Computed values

PBE predicts that Na3ScF2Br4 (I4/mmm) has a V/N of 36.0 A^3/atom.
MACE-MPA-0+D3(BJ) (machine-learned potential) gives LuInSi2O7 (C2, #5) a V/N of 12.4 A^3/atom.